[GGA-PBE] HfSi₂N₄ in Pm: ⟨d⟩ from the Hf site to its 4 NNs = 2.010 Å
[GGA-PBE] HfSiO4 in P2: ⟨d⟩ from the Hf site to its 4 NNs = 1.944 Å